thermal ALD of Ir on Ir(111) from Ir(EtCp)(CO)2, then N2O, doses: 10 Pa for 2 s then 100 Pa for 10 s, with 5 s purges by a mean-field microkinetic model on rev-vdW-DF2 (worse than guessing on published processes) (remark: this model missed its lab check; the precursor already loosens a ligand as it lands; the model has no sink for the precursor's carbon, so any that stays limits growth; no growth of Ir, with solid C favoured; that may be false, as this functional puts deposition too far uphill) => net Ir growth per cycle (100 °C) 0.00 atoms/nm²
three-step thermal ALD of IrSi (IrCl(CO)3/SiH4/H2) on the Si termination of IrSi(011) (axis convention b < a < c), doses: 10 Pa for 2 s then 100 Pa for 10 s then 100 Pa for 10 s, with 5 s purges by a mean-field microkinetic model on RPBE//rev-vdW-DF2 (worse than guessing on published processes) (remark: this model missed its lab check; growth from the precursor alone may be false; the model has no sink for the precursor's carbon, so any that stays limits growth; some by-products' volatility is assumed; self-limited growth; the amount may depend on the film's assumed reach) => net Ir growth per cycle (200 °C) 4.2 atoms/nm², net Si growth per cycle (200 °C) 5.6 atoms/nm²